Calculated properties

We ran DFT (LDA) on Sb2SeSTe (No. 10) (remark: doubtful: it includes the strain energy of another functional's geometry) and found that its energy of mixing from Sb2Se2Te and Sb2S2Te in the R-3m structure is 0.615 meV/atom.